Computed values

LDA predicts that ordered Ta₀.₅Nb₀.₅N in C2 has a DOS within ~0.4 eV of E_F of 0.133 states/eV per atom.
PBE predicts that the (110) surface of MoGeSi in I4mm (4.6 Å film) has a ⟨d_NN⟩ of 2.530 Å, a z_max − z_min of the slab's atomic positions of 2.625 Å and a minimum nearest-neighbour distance of 2.475 Å.